[optB88-vdW//rev-vdW-DF2] CH3NC(CH2)NCH3/Ru(10-11) (remark: the same calculation in rev-vdW-DF2 missed its lab check): ΔE_form with CH4, NH3 and H2 gases as the energy reference = 2.53 eV